BN [No. 216], N vacancy next to a B vacancy (V(N)–V(B)), charge +1, spin 1/2, about Cs symmetry, nucleus: B with 4 N at 1.52 to 1.59 Å, 1.52 Å from the atom with the most spin by PBEsol on HSE06 geometries -> isotropic ¹¹B hyperfine coupling constant -11.5 MHz, ¹¹B anisotropic hyperfine constant b (A∥ = a + 2b) 1.89 MHz, CQ(¹¹B) 0.45 MHz, atomic spin population (Voronoi partitioning) -0.002 electrons